Computed values

| crystal | symmetry | system | theory | calculated minimum direct energy gap [eV] |
|---|---|---|---|---|
| CsBrF2 | Pnnm | at 6 GPa | DD-r²SCANH | 7.126 |